DFT results

## cubic Al4N3P (Pm-3m, #221)
DFT (PBEsol) results
remark: doubtful: the cell and its end members may not have kept one structure
alloy formation enthalpy from the Fm-3m parent compounds AlN and AlP: 554.0 meV per atom

## cubic Al4NP3 (Pm-3m, #221)
LAK results
remark: doubtful: the cell and its end members may not have kept one structure
alloy formation enthalpy from the Fm-3m parent compounds AlN and AlP: 401.9 meV per atom